{"formula": "zinc-blende Ge₀.₅Si₀.₅", "case": "rhodium substitutional on silicon (RhSi), ordered structure, neutral charge state with 1 unpaired electron", "xc": "HSE06", "remark": "rough, as its electronic state depends on the k-points", "interatomic separation r(Rh-Ge) for the 3 Ge atoms closest to Rh [Å]": 2.38, "Rh–Ge bond-stretching stiffness for each of the 3 Ge atoms closest to Rh [eV/Å²]": 8.3, "Rh–Ge distance (4th nearest Ge atom) [Å]": 2.38, "spring constant along the line from rhodium to the 4th closest germanium atom [eV/Å²]": 9.0}